Calculated properties

## tetragonal ZnTiZr in P4/nmm, No. 129
r²SCAN results
formation energy: -0.09 eV/atom

## monoclinic Au<sub>4</sub>Ca<sub>3</sub>Ge<sub>2</sub> in C2/m, No. 12
r²SCAN results
formation energy: -0.74 eV/atom

## tetragonal Pt<sub>4</sub>MnSr<sub>2</sub>Ge<sub>3</sub> in P-4m2, No. 115
r²SCAN results
formation energy: -0.84 eV/atom

## Ba2Ir3CuSn4 in P-4m2
r²SCAN results
formation energy: -0.43 eV/atom

## orthorhombic CuPd<sub>2</sub>Ba<sub>3</sub> in Pnma, No. 62
r²SCAN results
formation energy: -0.40 eV/atom

## CePuBr6 in C2/m
r2SCAN+rVV10 results
formation energy: -1.98 eV/atom

## Mn2OF3 in Imma
r2SCAN+U results
formation energy: -2.64 eV/atom

## orthorhombic V<sub>2</sub>CsS<sub>3</sub> in Cmcm, No. 63
r2SCAN+rVV10 results
formation energy: -1.24 eV/atom